DFT results

| compound | space group | case | method | result |
|---|---|---|---|---|
| CrB-type ScSi | Cmcm | at 7.5 gigapascals | DFT (r2SCAN) | largest Sc–ligand distance in the first coordination shell 2.896 Å; ΔV/V -6.015 % |
| Sc4HfTiIr6 | C2/m | biaxially strained by +1% in the (100) plane | DFT (r2SCAN) | largest Sc–ligand distance in the first coordination shell 3.441 Å; lattice strain perpendicular to the (100) planes -0.837 % |
| wolframite-type ScNbO4 | P2/c | +2% biaxial strain in the (001) plane | DFT (r2SCAN) | largest Sc–ligand distance in the first coordination shell 2.246 Å; lattice strain perpendicular to the (001) planes -1.686 % |
| LaScTa2O8 | C2 | -3% biaxial strain in the (100) plane | DFT (r2SCAN) | largest Sc–ligand distance in the first coordination shell 2.553 Å; lattice strain perpendicular to the (100) planes 2.383 % |
| ScSbSe3 | P21/m | +1% uniaxial strain along [100] | r2SCAN+D3(BJ) | largest Sc–ligand distance in the first coordination shell 2.822 Å; average lateral strain -0.288 % |
| Sc2InN3 | Immm | +1% uniaxial strain along [100] | DFT (r2SCAN) | largest Sc–ligand distance in the first coordination shell 2.296 Å; average lateral strain -0.204 % |
| Sc3CuO6 | P-1 | +1.5% biaxial strain in the (010) plane | DFT (r2SCAN) | largest Sc–ligand distance in the first coordination shell 2.330 Å; lattice strain perpendicular to the (010) planes -0.782 % |
| wolframite-type ScTaO4 | - | -1% [100] uniaxial strain | DFT (r2SCAN) | largest Sc–ligand distance in the first coordination shell 2.172 Å; average lateral strain 0.400 % |
| Sc4PAsBi2 | P2/m | at 0.5 gigapascals | DFT (r2SCAN) | largest Sc–ligand distance in the first coordination shell 2.994 Å; ΔV/V -0.617 % |
| Sc2NiAs | Amm2 | - | DFT (r2SCAN) | largest Sc–ligand distance in the first coordination shell 2.938 Å |
| Y3Sc2InN6 | C2/m | +2.4% [010] uniaxial strain | DFT (r2SCAN) | largest Sc–ligand distance in the first coordination shell 2.438 Å; average lateral strain -0.522 % |
| Sc2InAlN4 | Cmmm | - | DFT (r2SCAN) | largest Sc–ligand distance in the first coordination shell 2.238 Å |